{"compound": "Sn3Se3S", "space_group": "P21/m, no. 11", "method": "r2SCAN", "remark": "the crystal is unstable", "energy cost of selenium loss to the elemental solid [eV per Se atom]": -0.11}
{"compound": "YTlSe2", "space_group": "R-3m, no. 166", "method": "r2SCAN+rVV10", "energy cost of selenium loss to the elemental solid [eV per Se atom]": 1.90}